First-principles data

| compound | symmetry | case | theory | density of electronic states g(E) within roughly 0.2 eV on either side of the Fermi level [states/eV per atom] |
|---|---|---|---|---|
| tetragonal TiWRu3Co3 | P-4m2, tetragonal | - | TM | 1.048 |
| tetragonal Zr4PtCu | I422, tetragonal | biaxially strained by -1% in the (100) plane | HSE06 hybrid DFT | 0.690 |